Computed values

According to HSE06 on r2SCAN geometries, an O atom (neighbours Ga at 1.85 Å (which has 3 O), In at 2.05 Å (5 O), In at 2.14 Å (5 O); 5.68 Å from the defect) at an O vacancy holding one H (charge 0; as H on metal; the missing O was bonded to 1 Ga and 3 Zn; nearest metals Ga at 1.6 Å, Zn at 1.8 Å, Zn at 2.2 Å, Zn at 3.7 Å and Zn at 3.8 Å) in low-density non-crystalline InGaZnO$_{4}$ (mass density 4.75 g/cm³) (remark: not checked against measurements; a learned potential made the glass; this form is never the stable one in HSE06) has a ¹⁷O isotropic hyperfine coupling constant of -61.5 MHz, a smallest-magnitude principal value of the ¹⁷O hyperfine tensor of -52.0 MHz, an intermediate-magnitude principal value of the ¹⁷O hyperfine tensor of -52.6 MHz and an oxygen-17 principal hyperfine parameter A of largest magnitude of -80.0 MHz.